Computed values

formula, space group, case, functional, work function [eV]
FeSi64, P-43m, "(110) surface, ending in 16 Si over 16 Si and FeSi16", DFT (r2SCAN), 4.87
Co2As, Amm2, "(010) slab, outermost layer Co, subsurface As", DFT (r2SCAN), 4.77
ordered GaSb0.5P0.5, I-42d, "(101) slab, outermost layer Sb, subsurface Ga", DFT (r2SCAN), 4.37
Ba4SrGa5Sn, P-6m2, "(0001) slab, outermost layer Ba, subsurface SrSn", DFT (r2SCAN), 1.84